{"formula": "aqueous cleavage of the Si-C bond of Si(OH)3-CH2OH (a cluster model of a low-k film, as made or after a plasma) by F⁻", "case": "associative attack at 1 molar etchant, with 3 more water molecules included explicitly", "xc": "PBE0-D3(BJ)/SMD//B3LYP-D4", "remark": "this method missed its lab check; the change with temperature is unreliable", "common logarithm of the transition-state theory (TST) rate per bond per second in 1 molar etchant at 80 °C": -9.7}
{"formula": "bare TiN(100)", "case": "reaction RuCp2 → C10H9Ru* + H* (by C-H scission, on the surface's metal atoms; RuCp2 = bis(cyclopentadienyl)ruthenium) at a full inhibitor layer of 3-hexyne (bound by hexyne → C6H9* + ½ H2; 2.8 per nm²), less one molecule per cell,, 1.78 nm² cell", "xc": "r²SCAN+rVV10", "reacting C-H distance at the transition state [Å]": 1.67, "reacting H-Ti distance at the transition state [Å]": 1.75, "reacting C-Ti distance at the transition state [Å]": 2.20}
{"formula": "α-cristobalite SiO2(101) slab terminated with F at an areal density of 4.9 nm⁻²", "case": "etch step (*O)2SiF2 + ClF3(g) → (*O)SiF3 + *OClF2 (ClF3 breaking the Si-O back bond; once the site has reacted with 1 HF), cell area 1.63 nm²", "xc": "HSE06-D3(BJ)//r²SCAN+rVV10 with a CCSD(T) cluster correction", "remark": "not checked against measurements", "initial-state adsorption energy Ead (negative for binding) [eV]": -0.28}
{"formula": "W(110) slab with a SiF adsorbate layer", "case": "supercell area of 1.14 nm²", "xc": "r²SCAN+rVV10//rev-vdW-DF2", "remark": "the program warned about an electronic state", "integral formation energy per adsorbate at 13.2 nm⁻² coverage, vs. HF(g), SiH4(g) and H2(g) [eV]": -2.36}
{"formula": "interstitially incorporated N2 molecule in underdense amorphous InGaZnO4 (density 5.53 g cm⁻³)", "case": "EF = E_CBM, with respect to N2(g), site bordering a void, geometry at charge 0: N2 molecule, both N atoms without metal bonds", "xc": "HSE06 (relaxed in HSE06)", "remark": "a learned potential made the glass; not checked against measurements; without dispersion; one site in one model; includes a lasting rearrangement of the glass", "defect formation energy, q = 0 [eV]": 0.67}
{"formula": "gaseous GeF(NH2)2", "case": "name: diamidofluorogermanium", "xc": "binary-encounter-Bethe (BEB) theory on Hartree-Fock orbitals with an ωB97M-V threshold", "remark": "not checked against measurements", "ionization rate constant Kiz for Maxwellian electrons at Te = 2 eV [m³/s]": 2.2e-16, "ionization rate constant Kiz for Maxwellian electrons at Te = 3 eV [m³/s]": 1.6e-15, "ionization rate constant Kiz for Maxwellian electrons at Te = 5 eV [m³/s]": 1e-14, "ionization rate constant Kiz for Maxwellian electrons at Te = 10 eV [m³/s]": 5.4e-14}
{"formula": "RP-type layered perovskite Sr2HfO4", "case": "(001) thin film, -2% biaxial epitaxial strain, Pbca symmetry", "xc": "r²SCAN+rVV10", "remark": "not checked against measurements", "energy of the strained cell relative to the stress-free cell [meV per formula unit]": 21.5, "mean in-plane stress (positive for tension) [GPa]": -1.3}
{"formula": "N-decorated O vacancy near the interface of amorphous Al2O3 on amorphous InGa3Zn2O8", "case": "d_int = 5.2 Å (in a-Al2O3, from interface #1)", "xc": "HISS", "remark": "one site in one model; shallow levels aren't counted", "lowest-formation-energy charge state with the Fermi level at the valence band edge of amorphous InGa3Zn2O8 [e]": 3, "most stable charge state when EF lies at the CBM of a-InGa3Zn2O8 [e]": -1}
{"formula": "the aqueous cleavage of the Si-Si bond of SiF3-SiH3 (a cluster model of silicon) by OH⁻", "case": "3 further explicit waters, etchant at 1 mol/L, associative path", "xc": "r²SCAN-D4/SMD//B3LYP-D4", "remark": "this method missed its lab check", "Gibbs free energy of the product complex relative to the separated reactants at 25 °C [kJ/mol]": -175.5}
{"formula": "otherwise uncovered silicon (001) surface with 2×1 periodicity", "case": "reaction SiH2Cl* → SiH2* + Cl* (decomposition of an adsorbed fragment; the group's Cl moves to a surface Si atom that is three or more bonds from its site, and its Si atom bonds to a surface Si atom that is two bonds from its site) at the two atoms of one dimer (Ge-SiH2Cl and Ge-Cl), 2.36 nm² supercell", "xc": "r²SCAN+rVV10", "remark": "this method missed its lab check on barriers; a state with two lone dangling bonds may have a lower, spin-polarized form", "energy barrier [eV]": 0.62, "activation energy of the reverse reaction [eV]": 1.33}
{"formula": "reaction Cu(CH3)* → Cu* + CH3* on Al-terminated θ-CuAl2(001)", "xc": "harmonic transition-state theory on r²SCAN+rVV10//rev-vdW-DF2", "remark": "the same calculation in rev-vdW-DF2 missed its lab check on barriers; the saddle has no imaginary mode on a rigid slab", "lg(k_fwd/s⁻¹) at 200 °C": 9.1, "lg(k_fwd/s⁻¹) at 300 °C": 9.5, "lg(k_fwd/s⁻¹) at 400 °C": 9.8}
{"formula": "gas-phase reaction Ta(iBu)Cl4 → TaHCl4 + Me2C=CH2", "xc": "r²SCAN-D4//PBE0-D3(BJ)", "remark": "not checked against measurements", "ΔH(298 K) of reaction [kJ/mol]": 102.5}
{"formula": "H_i at the (113) twin in C54 TiSi2", "case": "boundary solute density of one atom per 0.72 nm², a, b and c assigned from shortest to longest axis", "xc": "RPBE", "remark": "not checked against measurements; the fracture surfaces are metastable", "Rice-Wang ΔW_sep per solute, most favorable free-surface site on either side of the fracture (< 0 embrittling) [eV]": -0.74}
{"formula": "12.5 cat.% V-doped tetragonal HfO2 (P42/nmc) with compensating vacancies on 3.12% of cation sites", "case": "zero stress, one Hf27V4O64 special quasirandom structure (SQS)", "xc": "DFT (r2SCAN)", "remark": "the same calculation in r2SCAN+rVV10 missed its lab check; the tetragonal cell is distorted, and is tetragonal only on average", "mean static dielectric constant at fixed strain": 29.3, "smallest principal component of the clamped static dielectric tensor": 20.3, "intermediate principal low-frequency dielectric constant at constant strain, ionic plus electronic": 29.5, "largest principal static εr at constant strain": 38.1}
{"formula": "AlH3(N(CH3)3) on the Al/Ni termination of NiAl(110)", "xc": "optB88-vdW//rev-vdW-DF2", "remark": "the same calculation in rev-vdW-DF2 missed its lab check", "surface binding energy of the adsorbate, Eb (negative if bound) [eV]": -1.83, "formation energy relative to Al(s), CH4(g), NH3(g) and H2(g) [eV]": 0.56}
{"formula": "Si(100)-(2×1) with every dimer capped by one OH and one H, the OH groups aligned on one side of the row", "case": "C atom (in C2H4O; bonded to 3 H and C) of reacted MeCHO (inserted into a surface Si-Si bond), areal coverage of 0.85 per square nanometer", "xc": "r²SCAN+rVV10", "remark": "other products may be lower", "carbon–hydrogen bond length [Å]": 1.09, "C–C bond length [Å]": 1.52, "height above the topmost non-hydrogen atom of the adsorbate-free surface [Å]": 1.3}
{"formula": "gas-phase protolysis MoOCl4 + (CH3)3CNH2 → MoO((CH3)3CNH)Cl3 + HCl", "xc": "r²SCAN-D4//ωB97X-D3(BJ)", "remark": "the same calculation in ωB97M-V missed its lab check on activation energies", "ΔH‡(298 K) relative to separated reactants on the singlet surface [kJ/mol]": 17.5}
{"formula": "hexagonal Pt3LiB", "sg": "No. 189", "case": "r2SCAN-relaxed structure", "xc": "LAK", "areal ballistic conductance for transport normal to the (0001) plane [×10¹⁵ S/m²]": 0.919, "areal ballistic conductance for transport normal to the (10-10) plane [×10¹⁵ S/m²]": 0.346, "areal ballistic conductance for transport normal to the (11-20) plane [×10¹⁵ S/m²]": 0.336, "areal ballistic conductance for transport normal to the (10-11) plane [×10¹⁵ S/m²]": 0.870}
{"formula": "gas-phase dissociative electron attachment e⁻ + SiH(vinyl) → Si(vinyl)⁻ + H", "xc": "r²SCAN-D4//ωB97X-D3(BJ)", "remark": "not checked against measurements", "Eth (thermochemical, 0 K) [eV]": 1.74}
{"formula": "an O vacancy with added H near the interface of amorphous SiO2 on amorphous InGaZnO4 (model 2)", "case": "0.5 Å into the amorphous InGaZnO4 from interface 1", "xc": "hybrid DFT (HSE06)", "remark": "one site in one model; includes a wider rearrangement of the stack; a lower structure may be missing; the passivant doesn't stay bonded at the defect; not checked against measurements", "energy required to remove the H atom to a free atom, with the Fermi level at the VBM of amorphous InGaZnO4 [eV]": 5.17, "H binding energy with EF at midgap of a-InGaZnO4 (free-atom reference, positive = bound) [eV]": 3.86}
{"formula": "cubic Ir", "sg": "No. 225", "case": "freestanding 1.09-nm-thick (110)-oriented thin film, 8 atomic layers thick, top surface covered by an ordered oxygen overlayer at 9.5 atoms nm⁻²", "xc": "DFT (r2SCAN)", "remark": "not checked against measurements; for the clean film: magnetic here, unlike the bulk, perhaps spuriously", "adsorption energy per O atom relative to ½ O2 (negative = bound, no ZPE) [eV]": -1.91}
{"formula": "Si44N62H26 model of a-SiN:H with 20% hydrogen content", "case": "one He atom, diffusion bottleneck in one simulation cell, ring of 6 Si + 6 N, center 1.65 Å from the nearest unperturbed host atom, closest contact d(He–H) = 1.76 Å", "xc": "rev-vdW-DF2 on r²SCAN+rVV10 geometries", "remark": "not checked against measurements; the glass is a bond-switching model", "ETS − E_gas for permeation (TS: highest point of the easiest path through the glass, gas: free-gas reference state) [eV]": 1.05, "diffusion barrier (highest point on the lowest-barrier path through the glass, relative to the lowest-energy site) [eV]": 0.98}
{"formula": "reactant complex of the gas-phase oxygen transfer Ir(acac) + N2O → IrO(acac) + N2", "case": "singlet; acac: acetylacetonate", "xc": "r²SCAN-D4//ωB97X-D3(BJ)", "remark": "not checked against measurements; strong spin-orbit coupling is left out", "H(298 K) − ΣH(free reactants, 298 K) [kJ/mol]": -162.5}
{"formula": "MoCp adsorbed on Si-terminated tetragonal MoSi2(112)", "xc": "r²SCAN+rVV10//rev-vdW-DF2", "remark": "the same calculation in rev-vdW-DF2 missed its lab check", "formation energy referenced to solid Mo and gas-phase CH4 and H2 [eV]": 3.82}